rock-salt MgO with 1 Hf for Mg and 1 Mg vacancy in 16 formula units, lowest arrangement found, stress-free, space group I4/mmm
functional: DD-PBE0 on r2SCAN+rVV10 geometries
remark: not checked against measurements
calculated electronic band gap: 7.75 eV

B3-type GaN with cation-site occupancies of 4.17% Mg and 4.17% Ge, stress-free, one quasi-random Ga44Mg2Ge2N48 cell
functional: HSE06 on r2SCAN+rVV10 geometries
remark: this method missed its lab check
calculated electronic band gap (counting any defect levels): 2.76 eV